Simulation summary

Sc2PdBaSe6 (space group C2/m) by HSE06 hybrid DFT → calculated bandgap 0.60 eV
PbLiF3 (space group Imma) by DFT (PBE) → calculated bandgap 3.70 eV
BeAlH5 (space group P21) by HSE06 hybrid DFT → calculated bandgap 4.80 eV
BaZrSe3 (space group R-3) by HSE06 hybrid DFT → calculated bandgap 2.58 eV
Cu2SrSiSe4 (space group Ama2) by HSE06 hybrid DFT → calculated bandgap 2.49 eV
Sr(OH)2·2H2O (space group Cm) by r2SCAN meta-GGA → calculated bandgap 5.16 eV
BaBeSi2Te6 (space group P1) by HSE06 hybrid DFT → calculated bandgap 1.70 eV
PdHgCl4 (space group P-421m) by HSE06 hybrid DFT → calculated bandgap 2.33 eV
Ga5Fe11Mn4 (space group P4/mmm) by r2SCAN meta-GGA → calculated bandgap 0.00 eV
NbTaCu6S8 (space group F-43m) by HSE06 hybrid DFT → calculated bandgap 2.74 eV
SrCaBr4 (space group P2/c) by HSE06 hybrid DFT → calculated bandgap 5.84 eV
CrSc2FeN4 (space group C2) by HSE06 hybrid DFT → calculated bandgap 1.57 eV
FeBa2SbO6 (space group P3m1) by r2SCAN meta-GGA → calculated bandgap 1.39 eV
Tl3TaO4 (space group P63) by HSE06 hybrid DFT → calculated bandgap 3.84 eV
Ni3Hf3SbAs3 (space group R3c) by HSE06 hybrid DFT → calculated bandgap 0.81 eV
ZrPtAl (space group P-62c) by r2SCAN meta-GGA → calculated bandgap 0.00 eV